| compound | space group | functional | enthalpy of formation [eV/atom] |
|---|---|---|---|
| cubic Ni$_2$SiZn$_3$ | Fd$\bar{3}$m, no. 227 | r2SCAN meta-GGA | -0.33 |